AlN (10-10) face with all top aluminum sites singly occupied by NH2 and all top nitrogen sites singly occupied by hydrogen, surface Al atom (bonded to 4 N; 2.7 Å below the surface's top heavy atom; one of 6 alike); r2SCAN ΔSCF on r2SCAN+rVV10 geometries (remark: its lab check passed, but had no case like this); core-level Al 2p3/2 binding-energy shift (relative to the substrate's own line): 0.15 eV; initial-state part of the Al 2p3/2 shift (relative to the substrate's own line): -0.05 eV; final-state (screening) part of the Al 2p3/2 shift (relative to the substrate's own line): 0.20 eV
bare amorphous Al2O3, surface Al atom (bonded to 3 O, and to S of the adsorbate; level with the adsorbate-free surface's top heavy atom) beside reacted H2S (split into SH (on Al) and H (on O)), coverage 0.90 per nm²; r2SCAN ΔSCF on r2SCAN+rVV10 geometries (remark: its lab check passed, but had no case like this; one small patch, and a learned potential made the glass; other products may be lower); core-level Al 2p3/2 binding-energy shift (relative to the substrate's own line): -0.43 eV; initial-state part of the Al 2p3/2 shift (relative to the substrate's own line): -0.57 eV; final-state (screening) part of the Al 2p3/2 shift (relative to the substrate's own line): 0.14 eV
clean (110)-oriented NiAl surface, surface Al atom (bonded to 6 Ni and 4 Al, and to Br of the adsorbate; 0.1 Å above the adsorbate-free surface's top heavy atom; one of 2 alike) beside reacted SiBr4 (split into Br3Si (on Al and Ni) and Br (on Al and Ni)), coverage 1.08 per nm²; r2SCAN ΔSCF on r2SCAN+rVV10 geometries (remark: its lab check passed, but had no case like this; other products may be lower); core-level Al 2p3/2 binding-energy shift (relative to the substrate's own line): 0.33 eV; initial-state part of the Al 2p3/2 shift (relative to the substrate's own line): 0.56 eV; final-state (screening) part of the Al 2p3/2 shift (relative to the substrate's own line): -0.23 eV
a-SiO2 with OH coverage of 4.1 nm⁻², Al atom (in CH3Al; bonded to C, and to 2 O of the surface) of the adsorbed product of the step O-H* + O-AlMe2* → (O)2AlMe* + CH4 (earlier: AlMe3 monomer binds at O-H and loses Me as CH4), coverage 0.69 per nm²; HSE06 ΔSCF on r2SCAN+rVV10 geometries (remark: not checked against measurements; one small patch, and a learned potential made the glass; the surface is metastable, as it has a lower form; the product may have lower forms); core-level Al 2p3/2 binding-energy shift (relative to Al bonded to 3 C in gaseous AlMe3): 1.47 eV
clean (110)-oriented RuAl surface, Al atom (bonded to C and 2 Cl, and to 2 Ru and Al of the surface) of intact adsorbed AlMeCl2, coverage 1.00 per nm²; r2SCAN ΔSCF on r2SCAN+rVV10 geometries (remark: its lab check passed, but had no case like this; at best metastable, as a reacted form is lower); core-level Al 2p3/2 binding-energy shift (relative to the substrate's own line): 1.60 eV; initial-state part of the Al 2p3/2 shift (relative to the substrate's own line): 1.07 eV; final-state (screening) part of the Al 2p3/2 shift (relative to the substrate's own line): 0.53 eV